BEEF-vdW gives a neutral W_Pt center (site 2 of 5) in PdPt14W (space group P4/mmm, No. 123) (32-atom supercell, referenced to the pure elements) a formation energy of -0.13 eV.
BEEF-vdW predicts that Sr3Hf3HO8 (space group I4/mcm) (middle pair) (remark: doubtful: it includes the strain energy of another functional's geometry) has an interaction energy of the pair (negative for attraction) of -0.462 eV.
vdW-DF3-opt2 predicts that the In2Zn2YLa(11-20) surface (space group P-3m1, No. 164) (7.0 Å thick film) has a calculated band gap of 0.00 eV.
PBEsol predicts that the ordered In0.5Al0.5S(110) surface (space group C2/m, No. 12) (10.1 Å thick film) has an ionization energy of 4.90 eV.